DFT results

Calculations on Zn at the Al position adjacent to S at the N position in wurtzite AlN (charge +1, spin 1/2, about Cs symmetry, nucleus: Al with 4 N at 1.89 to 1.91 Å, 1.91 Å from the atom with the most spin) with PBEsol on HSE06 geometries (remark: the isotropic part lacks core polarization) yield an isotropic hyperfine parameter a for ²⁷Al of -12.7 MHz and a b(²⁷Al) = (A∥ − A_iso)/2 of 0.40 MHz.